Cr1 F6 Tl2 in No. 164, (11-20) facet, 8.7 Å slab by DFT (r2SCAN) → electron affinity 6.38 eV
fluorite CaF2, (311) facet, 4.9 Å slab by DFT (PBEsol) → surface energy γ 1.04 J m⁻² [lab value: CaF2 (Fm-3m): surface energy = 0.45 J/m² (experimental)]
Fe3 Ir1 in No. 225 by DFT (r2SCAN) → a 5.881 Å
Ti4NiAl7 in Immm, (001) surface, 18.0 Å film by hybrid DFT (HSE06) → density of states within about 0.2 eV of the Fermi energy 0.391 states/eV per atom
NiAs-type NbS, (11-20) facet, 4.9 Å slab by DFT (PBEsol) → calculated band-gap energy 0.00 eV
C1 Ge5 Si5 Sn1 in No. 25, neutral vacant Si site (site 1 of 5), vs. pure elements, 48 atoms/cell by DFT (PBEsol) → defect formation energy 1.96 eV
Ga6P2As3Sb in Pmm2, Mg substituting for Ga (site 1 of 4), 1 in 12 by DFT (r2SCAN) (remark: doubtful) → substitution energy 0.32 eV
Be1 P2 in No. 14, neutral Be-on-P antisite (site 2 of 4), 24-atom host supercell by DFT (PBEsol) (remark: doubtful) → total spin moment m_s of the cell 0.333 μ_B, largest atomic spin magnetic moment 0.050 μ_B